Computed values

Pd3(AsO4)2 (No. 2) by DFT-r2SCAN => stiffness matrix element C45 -11.1 GPa, stiffness matrix element C46 13.9 GPa, stiffness matrix element C56 -18.7 GPa
beryllium telluride (No. 166) by DFT-HSE06 => calculated band-gap energy 2.5 eV [observed: BeTe (F-43m): band gap = 2.8 eV]